PtSSe [P-3m1], sheet, 1 layer | r2SCAN+D3(BJ) | cleavage energy 0.4 J/m²
MnFeSi [P6̄2m, no. 189] | DFT (r2SCAN) | elastic constant C13 130.5 GPa | elastic constant C33 188.3 GPa | elastic constant C44 113.4 GPa | largest spin moment on one atom 3.231 μB | Poisson's ratio (Hill average) 0.276 | longitudinal speed of sound in a polycrystal 6.609 km/s
(112̄0) CoPt₂O₆ surface [P3̄1m, no. 162], 10.2 Å film | DFT (PBEsol) | surface energy 1.4 J/m²
HfZrAg [P4/nmm] | DFT (r2SCAN) | volume 21 Å³ per atom
LiOsF₆ [R3̄, no. 148], Cl substituting for F (ClF), 16.7% Cl | r2SCAN+rVV10 | net spin moment of the cell 3 μB | largest spin moment on one atom 2.225 μB
(112̄0) ordered Mg₀.₅Cd₀.₅S₀.₇₅Te₀.₂₅ surface [P3m1, no. 156], 8.4 Å film | DFT (LDA) | computed smallest direct gap 1.845 eV
CsKCd2Sb2 [P-3m1], (11-20) surface, 4.8 Å film | HISS | computed band gap 1.4 eV
YCu₂O₄ [C2/c, no. 15], Ag substituting for Cu (AgCu), 1 in 8 | HSE12s (remark: doubtful: the cell isn't fully relaxed) | net spin moment of the cell 4 μB | largest spin moment on one atom 0.787 μB
(110) NbW surface [P4/nmm, no. 129], 11.2 Å film | MS1 | computed band gap 0.0 eV
Y₅Nb₂O₁₂ [C2/m, no. 12] | PBEsol+DMFT | largest lasting moment of a d shell in the paramagnet 0.123 μB | largest instantaneous moment of a d shell 1.412 μB | mass enhancement of the quasiparticles 1.182
(110) half-Heusler CaAuBi surface, 9.7 Å film | HSE12s (remark: doubtful: it includes the strain energy of another functional's geometry) | surface energy 0.7 J/m²
ordered Rb₀.₅K₀.₅CdAs [P4mm, no. 99], neutral Cd self-interstitial (Cdᵢ), 24-atom cell | DFT (r2SCAN) | largest shift of a host atom 0.480 Å
(100) NbPt surface [Pmma, no. 51], 11.5 Å film | DFT (r2SCAN) | surface energy 2.3 J/m²
CuSn2 [Fm-3m], (111) surface, 18.5 Å film | r2SCAN+SOC | surface energy 0.5 J/m²
(101̄0) TiPdAl surface [P6₃/mmc, no. 194], 7.7 Å film | r2SCAN+SOC | density of states within about 0.2 eV of the Fermi level 0.927 states/eV per atom
ordered CsRu₂As₁.₅P₀.₅ [Amm2, no. 38] | DFT (PBEsol) | volume 23 Å³ per atom
BaSiTe3 [P-1] | PBEsol+D3(BJ) | hole mass (harmonic mean over directions) 0.943 m_e
In₂GaAl₃As₆ [P31m, no. 157], Ge substituting for Al (GeAl), 1 in 9 | DFT (PBEsol) (remark: doubtful) | net spin moment of the cell 0.234 μB | largest spin moment on one atom 0.028 μB
(112̄0) beta-NiS surface, 14.1 Å film | DFT (r2SCAN) | surface energy 0.7 J/m²
La2Pd3Ge5 [C2/c], neutral Ge vacancy (site 1 of 3), 40-atom cell | DFT (PBEsol) | density of states within about 0.4 eV of the Fermi level 0.357 states/eV per atom
ordered Cd₀.₆Hg₀.₄S₀.₈Te₀.₂ [Imm2, no. 44] | Stillinger-Weber (force field) | lowest optical phonon at the zone centre (negative if imaginary) 44.26 cm⁻¹
AuCu₂AlS₄ [I4̄2m, no. 121], Zn substituting for Al (ZnAl), 1 in 4 | DFT (r2SCAN) | density of states within about 0.4 eV of the Fermi level 0.604 states/eV per atom
(010) MgHg₂SSe₂ surface [Cmc2₁, no. 36], 3.6 Å film | DFT (r2SCAN) | electron affinity 3.9 eV
Mg₂Sc₃Ag [P4/mmm, no. 123], neutral missing Mg atom (VMg), 24-atom cell, from the pure elements | OFR2 (remark: doubtful: it includes the strain energy of another functional's geometry) | formation energy 1.9 eV